First-principles data

TiHf2SiO8 (I-4m2) by PET-OMAD-S (machine-learned potential) => mean atomic volume 11 Å³ per atom
AlAuSe2O8 (C2/m) by rMS-RPBEl => m_e* 0.67 mₑ
InAg3Sr2 (Cm), constrained to the Ba2Ag3In lattice by SG4 => density of electronic states g(E) within roughly 0.2 eV on either side of the Fermi level 0.585 states/eV per atom
Al2BeSiN4 (I-42m) by sX-LDA => calculated VBM–CBM gap 4.4 eV
AgHg2ScSe4 (I-42m), on the lattice of AgHg2AlSe4 by LDA => wavenumber of the lowest-lying optical phonon at the Brillouin zone centre (negative if imaginary) -27.93 cm^-1
CuIrTi (I4mm), constrained to the TiNiCu lattice by HSE06 => calculated VBM–CBM gap 0.0 eV
Cd2MgTe3 (Cmc21) by PBEsol => wavenumber of the lowest-lying optical phonon at the Brillouin zone centre (negative if imaginary) 28.95 cm^-1
AlGaB2P4 (Pm), biaxially strained by -1.6% in the (100) plane by MACE-MPA-0 (machine-learned potential) => wavenumber of the lowest-lying optical phonon at the Brillouin zone centre (negative if imaginary) 63.41 cm^-1
PdInAu (F-43m) by OFR2 => mean atomic volume 20 Å³ per atom
SrTl2P2 (P63/mmc) by MS2 (remark: doubtful: it includes the strain energy of another functional's geometry) => formation enthalpy -0.4 eV per atom
AlLuMgO4 (Imma), uniaxial strain ε = +1% along [010] by r2SCAN50 => calculated VBM–CBM gap 8.4 eV
Al5In2P4As3 (R3m) by MACE-MPA-0 (machine-learned potential) => stiffness matrix element C44 28.87 GPa, Poisson's ratio (Voigt–Reuss–Hill average) 0.312, Vickers hardness predicted by an empirical model 5.191 GPa, v_L (polycrystal) 5.884 km/s, transverse wave speed c_T in a polycrystalline solid 3.075 km/s, Debye temperature from elastic wave velocities 358.7 K
PtTe3 (P4/mmm) by PET-OMAD-S (machine-learned potential) => wavenumber of the lowest-lying optical phonon at the Brillouin zone centre (negative if imaginary) 47.47 cm^-1
lead metasilicate (Pm-3m) by PBEsol (remark: doubtful: two programs disagree under PBEsol) => static ε_r 73
GaAl2InAs2Sb2 (Pm) by r²SCAN => mass density 4.804 g/cm^3, mean NN distance 2.538 Å, unit-cell parameter a 6.981 Å, b-axis lattice constant 4.259 Å, c-axis lattice parameter 7.346 Å, conventional unit cell angle β 90.06 °
Zn2MgS3 (Cmc21) by PBEsol => static ε_r 8
TiZr2HfO8 (I-42m), biaxially strained by +2% in the (001) plane by SevenNet-l3i5 (machine-learned potential) => mean atomic volume 12 Å³ per atom
Pd3Mo (Pmm2) by r²SCAN => mean atomic volume 15 Å³ per atom
Ta2Ba2Se2OF2 (I4/mmm), constrained to the Ba2V2Se2OF2 lattice by HSE06 => density of electronic states g(E) within roughly 0.2 eV on either side of the Fermi level 0.251 states/eV per atom
Ga3PdSc3Ge2 (P-62m) by LDA => density of electronic states g(E) within roughly 0.2 eV on either side of the Fermi level 0.454 states/eV per atom
CdCu2SiSTe2Se (Cm), strained +2.4% in shear between [100] and [010] by evGW0@r2SCAN => calculated smallest valence-to-conduction band gap at the same k-point 0.987 eV
TiIn (Pmma) by HSE06 => density of electronic states g(E) within roughly 0.4 eV on either side of the Fermi level 0.669 states/eV per atom
Hf2CS MAX phase by PBEsol => electrical resistivity at 300 K 12 micro-ohm cm
PbCaTe2 (R-3m) by r²SCAN => Debye temperature from elastic wave velocities 204.3 K